Simulation summary

Q: What does HSE06 on r²SCAN geometries give for an O atom (bonded to 4 Zn; 2.99 Å from the defect) at an O vacancy (charge +2; the missing O was bonded to 1 In and 4 Zn; nearest metals Zn at 2.0 Å, Zn at 2.1 Å, Zn at 2.3 Å, In at 2.4 Å and Zn at 3.0 Å) in amorphous In-Zn-O with In:Zn = 1:3 (remark: such values missed their lab check; a learned potential made the glass; includes a lasting rearrangement of the glass; the sign means little, as η is near 1)?
A: The ¹⁷O quadrupolar coupling constant C_Q is -2.53 MHz.

Task: estimate the HSE06 on r²SCAN geometries result for an O atom (bonded to 2 In and 2 Zn at 1.91 to 2.19 Å) in amorphous phase of In-Ga-Zn-O with 2:1:3 cation stoichiometry (quenched sample no. 5, free of defects) (remark: such values missed their lab check; a learned potential made the glass).
Answer: ¹⁷O quadrupolar coupling constant C_Q -3.01 MHz